## V3N2 (Pmn21)
DFT (PBEsol) results
bulk modulus: 296 GPa

## 1:2 ordered perovskite Ba3CoTa2O9
hybrid DFT (HSE06) results
κ-weighted median phonon MFP (HSE06, BTE, 300 K): 17.0 nm
4ph share of the total scattering rate of heat-carrying phonons at 300 K (HSE06 phonon BTE): 7.0 %

## LiSnP (No. 186)
r2SCAN+rVV10 results
G: 19 GPa
Young's modulus E: 47 GPa

## KCdSb (No. 129)
DFT (r2SCAN) results
D_calc: 4.69 g/cm³
E_compound − E_competing phases: -77 meV atom⁻¹

## AgZn2InTe4 (No. 121)
r2SCAN+rVV10 results
D_calc: 5.85 g/cm³
E_compound − E_competing phases: 10 meV atom⁻¹
cohesive energy per atom: 2.82 eV per atom

## CaCu4P3 (No. 123), (101) slab
DFT (r2SCAN) results
work function: 3.1 eV

## normal spinel MgIn2O4
DFT (r2SCAN) results
max. principal κL (300 K, BTE, r2SCAN): 24.61 W/m-K

## HgCd2O3 (No. 12), (11-1) slab
DFT (r2SCAN) results
specific surface energy: 0.8 J/m2

## NbMoGaC (No. 164)
DFT (PBEsol) results
resistivity ρ at 300 K: 29 uOhm cm

## Y4CoGa3 (No. 25)
DFT (r2SCAN) results
D_calc: 5.59 g/cm³
E_compound − E_competing phases: 69 meV atom⁻¹
cohesive energy per atom: 4.26 eV per atom
total density of states (TDOS) at EF: 0.64 per eV per atom

## MgZnS2 (Pna21)
TASK results
theoretical band-gap energy: 4.9 eV

## MgSb3O6 (No. 148)
r2SCAN+rVV10, from the optical spectrum results
ωp,intra: 1.01 eV